Computed values

* hydroxylated anatase TiO₂(001) surface (4.7 terminal OH/nm²), C atom (bonded to 2 H and 2 C) of intact adsorbed EtCOOH, adsorbed at an areal density of 0.78/nm²: r2SCAN ΔSCF on r2SCAN+rVV10 geometries (remark: the real surface's full reconstruction is left out) C 1s BE (vs. E_vac of the adsorbate-free surface, one-point calibration to experiment) 290.92 eV
* α-cristobalite SiO2(101) with 4.9 single silanols per nm², band of the bend of OH bonded to Si (mixed with the Si-O stretch of OH bonded to Si; the higher in wavenumber of 2 such; 2 modes per cell) at the reacting site after the step Zn-O-H* + HfCl4 → Zn-O-HfCl3* + HCl (earlier: ZnMe2 binds at O-H and loses Me as CH4, then H2O replaces the grafted group's Me with OH, releasing CH4), 1.6 nm² cell: PBEsol (remark: such values missed their lab check in r2SCAN+rVV10; the product may have lower forms) harmonic freq. (intensity-weighted avg.) 949 cm⁻¹
* BAs (space group F-43m) doped with 5.7×10²⁰ cm⁻³ Te occupying 1.56% of the As sublattice, periodic charge-neutral doping, pristine r2SCAN lattice constants, SOC not included: TASK on r2SCAN geometries (remark: the same calculation in HSE06 missed its lab check) m*_e,opt of the undoped host in the RBA at matched carrier density 0.312 m_0, rigid-band unscreened plasma energy of the pristine host at equal electron density 1.59 eV
* cleavage of the Si–O bond by aqueous H₂PO₄⁻ in the Si(OSiH₃)(OH)₂-OH cluster model of SiO₂, associative attack at 1 molar etchant, with 3 more water molecules included explicitly: LC-ωPBE-D3(BJ)/SMD//B3LYP-D4 (remark: this method missed its lab check) relative Gibbs energy of the post-reaction complex (25 °C, separated reactants as zero) -3.3 kJ/mol